Computed values

GGA-PBEsol gives Ga2Pd2ScY (space group P-3m1) a bulk modulus of 105 GPa.
PET-OMAD-S (machine-learned potential) predicts that Ta3MoN4 (space group P-6m2) has a bulk modulus of 326 GPa.
GGA-PBEsol gives N4PbSiZn2 (space group Pm) a bulk modulus of 120 GPa.
HSE predicts that Ir2MoZn (space group P4/mmm) has a bulk modulus of 267 GPa.
PET-MAD-S 1.6 (machine-learned potential) predicts that MgPo (space group F-43m) has a bulk modulus of 31 GPa.
GGA-PBEsol predicts that La3RuZn2 (space group P4/mmm) has a bulk modulus of 62 GPa.
GGA-PBEsol gives TiCrSn2O8 (space group Immm) a bulk modulus of 215 GPa.
GGA-PBEsol predicts that AuCsPRb (space group P2_1/m) has a bulk modulus of 20 GPa.
rVV10 predicts that HfZr3S3Se5 (space group P3m1) has a bulk modulus of 37 GPa.
GGA-PBEsol predicts that Cu2Se3Si (space group Cmc2_1) has a bulk modulus of 75 GPa.
GGA-PBEsol gives BaOSb2Sr3 (space group I4mm) a bulk modulus of 40 GPa.
GGA-PBEsol gives VZn3 (space group Fm-3m) a bulk modulus of 114 GPa.
GGA-PBEsol gives MgPb4SeTe4 (space group C2/m) a bulk modulus of 47 GPa.
MACE-MPA-0 (machine-learned potential) gives Al5As4B2Sb3 (space group R3m) a bulk modulus of 74 GPa.
GGA-PBEsol gives Ag4AlZn2 (space group I4/mmm) a bulk modulus of 101 GPa.
GGA-PBEsol gives AsHfY (space group P4/nmm) a bulk modulus of 104 GPa.
GGA-PBEsol predicts that TaSbO5 (space group P4/n) has a bulk modulus of 62 GPa.
PET-OMat-S (machine-learned potential) gives AgPt2Y2 (space group Immm) a bulk modulus of 103 GPa.
PET-OMat-S (machine-learned potential) predicts that Si4W3 (space group I4/mmm) has a bulk modulus of 222 GPa.
GGA-PBEsol gives AlAs2In4P3 (space group Imm2) a bulk modulus of 66 GPa.
GGA-PBEsol gives half-Heusler CuMgSb (space group F-43m) a bulk modulus of 75 GPa.
PET-OMat-S+D3(BJ) (machine-learned potential) predicts that AuAsSe4 (space group P-1) has a bulk modulus of 18 GPa.
PET-OMat-S (machine-learned potential) gives As2In4NP (space group I-4) a bulk modulus of 62 GPa.
HSE predicts that AlAsRu (space group P4/nmm) has a bulk modulus of 154 GPa.